Calculated properties

Crystal & Symmetry & Case & Theory & Remark & Result \\
\hline
α-cristobalite SiO2(101) with 4.9 single silanols per nm² & - & C atom (in C12H34N4Zr; bonded to 2 H, N and C; one of 4 alike) of reacted Zr(NEtMe)4 (turned into C12H34N4Zr (with H2 from the slab, on O)), coverage 0.61 per nm² & PBEsol ΔSCF on r2SCAN+rVV10 geometries & not checked against measurements; other products may be lower & core-level C 1s binding-energy shift (relative to C bonded to 2 H, N and C in gaseous Zr(NEtMe)4) 0.95 eV \\
N on O's site in amorphous In-Ga oxide (In:Ga = 1:2) & - & at an O site originally bonded to Ga at 1.94 Å, Ga at 1.97 Å, In at 2.19 Å, Fermi level at the conduction band minimum, against ½N2 and ½O2 & HSE06 & a learned potential made the glass; not checked against measurements, and a related check on crystals missed; one site in one model & formation energy at charge +1 5.92 eV; formation energy at charge -1 3.97 eV \\
a-InGaZnO (In:Ga:Zn = 3:1:2) & - & Zn atom (bonded to 4 O at 1.94 to 1.99 Å), quenched, defect-free, sample ID 1 & r2SCAN & such values missed their lab check; a learned potential made the glass & zinc-67 quadrupolar coupling C_Q 10.1 MHz; quadrupole asymmetry parameter η 0.33 \\
interstitial hydrogen in amorphous indium gallium zinc oxide (In:Ga:Zn = 5:1:6) & - & avg. over sites & HSE06 + transition-state theory with r2SCAN prefactors & a learned potential made the glass; not checked against measurements; only 8 of 28 sites gave a value; in r2SCAN it would probably ionise first at some sites; a larger cell would probably lower r2SCAN's barrier at most sites & log10(rate/s⁻¹) at T = 100 °C, hydroxyl formation from H bound to metal, lowest-barrier hop, defect charge -1 -2.4; log10(rate/s⁻¹) at T = 250 °C, hydroxyl formation from H bound to metal, lowest-barrier hop, defect charge -1 2.0; log10(rate/s⁻¹) at T = 400 °C, hydroxyl formation from H bound to metal, lowest-barrier hop, defect charge -1 4.6 \\
clean tungsten (110) surface & - & ordered monolayer of the amine C18H39N (R-NH2 → RNH2*, R = octadecyl), 4.04 molecules per square nanometre, with 2 in the computational cell & BEEF-vdW on rev-vdW-DF2 geometries & this kind of calculation missed its lab check; such changes were mostly too negative & overlayer-induced change in work function ΔW -2.70 eV \\
Nb,N-codoped t-HfO$_2$ (P42/nmc) with 12.5% Nb on the cation sublattice and 6.25% N on the anion sublattice & - & fully relaxed, single Hf$_{28}$Nb$_4$O$_{60}$N$_4$ SQS & r2SCAN+rVV10 & this method missed its lab check & ΔE relative to the polar Pca2_1 phase 63.1 meV per formula unit \\
monoclinic HfO2 & P21/c & Ba on Hf's site next to N on O's site, charge +3, at a 3-fold site of O, C1 symmetry, local vibrational mode: the 2nd highest of 2, mainly a stretch of O-N & RPBE at r2SCAN's lattice & its lab check passed, but had no case like this & ω$_{harm}$ 1113 1/cm \\
isolated neutral Co–Ta atom pair & - & lowest-energy electronic solution found, head-on encounter, energy as E$_{CM}$ & scalar-relativistic r2SCAN & not checked against measurements; r2SCAN's free Co atom has a configuration that isn't the lowest in CCSD(T); lacks spin-orbit coupling, which matters here & minimum approach distance at an energy of 1 eV 1.586 Å; minimum approach distance at an energy of 3 eV 1.529 Å; minimum approach distance at an energy of 10 eV 1.409 Å; minimum approach distance at an energy of 30 eV 1.250 Å; minimum approach distance at an energy of 100 eV 1.039 Å \\
V_O defect in the interface region of a-Al$_2$O$_3$ on a-InGaZn$_4$O$_7$ & - & 0.1 Å deep in a-Al$_2$O$_3$, measured from interface 1 & TASK & one site in one model; a metastable level in HSE06; the same calculation in HSE06 missed its lab check & E$_t$ − E$_v$ (+1/0), a-InGaZn$_4$O$_7$ 1.46 eV \\
H$_2$SO$_4$-assisted hydrolysis of the Si–N bond in the silicon nitride cluster model Si(OH)$_3$-NHSiH$_3$ in aqueous solution & - & 3 extra explicit H2O, [preassociated etchant] = 1 M, associative mechanism & ωB97M-V/C-PCM//B3LYP-D4 & this method missed its lab check; in ωB97M-V/SMD it lies below a neighboring minimum, so is no barrier from that side & relative Gibbs energy of TS1 (Si-O formation, 25 °C, separated reactants taken as zero) 12.4 kJ/mol \\
tetragonal KNbO$_3$(001) thin film (space group P4mm) with platinum (001) top and bottom electrodes shorted together & - & 17 cation planes thick, ending in KO, fcc Pt strained to fit the film, abrupt single-domain model, planes counted from the interface that the polarization points away from & r2SCAN+rVV10 & not checked against measurements & out-of-plane polar displacement of cations relative to anions in cation layer 1 0.34 Å; out-of-plane polar displacement of cations relative to anions in cation layer 2 0.06 Å; out-of-plane polar displacement of cations relative to anions in cation layer 3 0.09 Å; out-of-plane polar displacement of cations relative to anions in cation layer 4 0.11 Å; out-of-plane polar displacement of cations relative to anions in cation layer 5 0.07 Å; out-of-plane polar displacement of cations relative to anions in cation layer 6 0.11 Å \\
the gas-phase dissociative ionization e⁻ + SiHCl2Br → SiCl2Br⁺ + H + 2 e⁻ & - & - & PBE0-D3(BJ)//ωB97X-D3(BJ) & not checked against measurements & 0 K thermochemical limit for the reaction 11.48 eV \\
beta-silicon nitride & #176 & Au$_{\mathrm{i}}$ center, lowest-energy state along the hop path & r2SCAN & not checked against measurements & lowest eigenvalue of the elastic dipole tensor in charge state +1, with the Fermi level at the VBM (positive for lattice expansion) 3.9 eV; intermediate principal value of the force dipole tensor (elastic dipole, positive for dilation of the crystal) in the +1 charge state, E$_F$ at the valence band top 9.5 eV; maximum eigenvalue of the elastic dipole tensor P$_{ij}$ for q = +1 and E$_F$ = E$_{VBM}$ (positive = expansive) 9.5 eV \\
zinc-blende Ge$_{0.5}$Si$_{0.5}$ & #216 & Se$_{\mathrm{Ge}}$ center, ordered cell, 1 × 10²⁰ defects per cm³, each with charge +1 and 1 unpaired spin, no phonon scattering by free carriers & r2SCAN + T-matrix and Boltzmann transport & this method missed its lab check on dopants that give free carriers; leaves out scattering by the defect's spin or reorientation; the real, disordered material conducts heat much less well & κ$_L$ (300 K, boundary MFP 20 nm) 7.68 W m-1 K-1; κ$_L$ (300 K, boundary MFP 100 nm) 14.8 W m-1 K-1; κ$_L$ (300 K, boundary MFP 1000 nm) 23.2 W m-1 K-1 \\
amorphous In-Ga-Zn oxide (In:Ga:Zn = 2:3:1) & - & In atom (bonded to 5 O and 1 H; to 5 O without the defect; 2.06 Å from the defect) at interstitial H (charge -1; as H on metal; nearest metals In at 1.8 Å, In at 2.1 Å, Ga at 2.9 Å, In at 3.0 Å and Ga at 3.4 Å) & HSE06 on r2SCAN geometries & such values missed their lab check, which had only other elements; a learned potential made the glass; usually not the lowest form at this charge & indium-115 quadrupolar coupling C_Q -253 MHz \\
Mo(NMe2)4 adsorbed on amorphous Si2N2O with 1.7 NH2, 3.4 OH and 3.4 NH per nm² & - & undissociated, 0.85 molecules/nm² & RPBE-D3//r2SCAN+rVV10 & not checked against measurements; one small patch, and a learned potential made the glass; the surface is metastable, as it has a lower form & binding energy to the surface (negative if bound) -0.83 eV \\